DFT results

D019 Ir3Mo
functional: HSE
remark: not checked against measurements
resistivity–mean free path product for transport along a, constant-λ approximation: 10.0 ×10⁻¹⁶ Ω m²
ρ₀λ product along c (constant mean free path approximation): 8.76 ×10⁻¹⁶ Ω m²
product of bulk resistivity and electron mean free path, averaged over current directions, with constant mean free path: 9.56 ×10⁻¹⁶ Ω m²

InPPd5 (space group P4/mmm), r2SCAN-relaxed structure
functional: r²SCAN with spin–orbit coupling
resistivity–mean free path product for transport along a, constant-λ approximation: 36.6 ×10⁻¹⁶ Ω m²
ρ₀λ product along c (constant mean free path approximation): 22.1 ×10⁻¹⁶ Ω m²
ratio λ/⟨σ⟩ of mean free path to direction-averaged conductivity (constant λ): 30.0 ×10⁻¹⁶ Ω m²

B2 PdSc
functional: r²SCAN with spin–orbit coupling
remark: not checked against measurements
ρλ at constant λ: 7.93 ×10⁻¹⁶ Ω m²

As4CaRh6 (space group P-6m2), r2SCAN-relaxed structure
functional: r²SCAN
resistivity–mean free path product for transport along a, constant-λ approximation: 18.9 ×10⁻¹⁶ Ω m²
ρ₀λ product along c (constant mean free path approximation): 19.0 ×10⁻¹⁶ Ω m²
ratio λ/⟨σ⟩ of mean free path to direction-averaged conductivity (constant λ): 18.9 ×10⁻¹⁶ Ω m²

YCd3 (space group Cmcm), r2SCAN structure, axes c < a < b
functional: r²SCAN with spin–orbit coupling
resistivity–mean free path product for transport along a, constant-λ approximation: 20.1 ×10⁻¹⁶ Ω m²
ρ₀λ product along b (constant mean free path approximation): 17.9 ×10⁻¹⁶ Ω m²
ρ₀λ product along c (constant mean free path approximation): 11.9 ×10⁻¹⁶ Ω m²
ratio λ/⟨σ⟩ of mean free path to direction-averaged conductivity (constant λ): 15.9 ×10⁻¹⁶ Ω m²

CSTi2 (space group P6_3/mmc), r2SCAN-relaxed structure
functional: r²SCAN
resistivity–mean free path product for transport along a, constant-λ approximation: 26.2 ×10⁻¹⁶ Ω m²
ρ₀λ product along c (constant mean free path approximation): 35.7 ×10⁻¹⁶ Ω m²
ratio λ/⟨σ⟩ of mean free path to direction-averaged conductivity (constant λ): 28.7 ×10⁻¹⁶ Ω m²

Al3Pt2 (space group P-3m1), r2SCAN-relaxed structure
functional: GGA-PBEsol
resistivity–mean free path product for transport along a, constant-λ approximation: 14.3 ×10⁻¹⁶ Ω m²
ρ₀λ product along c (constant mean free path approximation): 27.6 ×10⁻¹⁶ Ω m²
ratio λ/⟨σ⟩ of mean free path to direction-averaged conductivity (constant λ): 17.1 ×10⁻¹⁶ Ω m²

As2Cu5 (space group Ibam), r²SCAN meta-GGA geometry, axes labelled b, a, c from longest to shortest
functional: r²SCAN with spin–orbit coupling
resistivity–mean free path product for transport along a, constant-λ approximation: 13.2 ×10⁻¹⁶ Ω m²
ρ₀λ product along b (constant mean free path approximation): 14.4 ×10⁻¹⁶ Ω m²
ρ₀λ product along c (constant mean free path approximation): 14.6 ×10⁻¹⁶ Ω m²
ratio λ/⟨σ⟩ of mean free path to direction-averaged conductivity (constant λ): 14.1 ×10⁻¹⁶ Ω m²

CaCu2Ge2 (space group I4/mmm), r2SCAN-relaxed structure
functional: r²SCAN
resistivity–mean free path product for transport along a, constant-λ approximation: 14.7 ×10⁻¹⁶ Ω m²
ρ₀λ product along c (constant mean free path approximation): 9.64 ×10⁻¹⁶ Ω m²
ratio λ/⟨σ⟩ of mean free path to direction-averaged conductivity (constant λ): 12.5 ×10⁻¹⁶ Ω m²

β-Mn-type Al2CMo3, r2SCAN-relaxed structure
functional: r²SCAN with spin–orbit coupling
ρλ at constant λ: 24.5 ×10⁻¹⁶ Ω m²

orthorhombic Te2W, r2SCAN-relaxed structure, a < b < c
functional: GGA-PBEsol
remark: without dispersion, so weakly bound layers or chains may lie too far apart; its Fermi surface is small, so slight doping could change this greatly
resistivity–mean free path product for transport along a, constant-λ approximation: 138 ×10⁻¹⁶ Ω m²
ρ₀λ product along b (constant mean free path approximation): 101 ×10⁻¹⁶ Ω m²
ρ₀λ product along c (constant mean free path approximation): 592 ×10⁻¹⁶ Ω m²
ratio λ/⟨σ⟩ of mean free path to direction-averaged conductivity (constant λ): 159 ×10⁻¹⁶ Ω m²

TaRuP (space group Pnma), r2SCAN structure, axes b < a < c
functional: HSE
resistivity–mean free path product for transport along a, constant-λ approximation: 39.3 ×10⁻¹⁶ Ω m²
ρ₀λ product along b (constant mean free path approximation): 35.7 ×10⁻¹⁶ Ω m²
ρ₀λ product along c (constant mean free path approximation): 67.3 ×10⁻¹⁶ Ω m²
ratio λ/⟨σ⟩ of mean free path to direction-averaged conductivity (constant λ): 43.9 ×10⁻¹⁶ Ω m²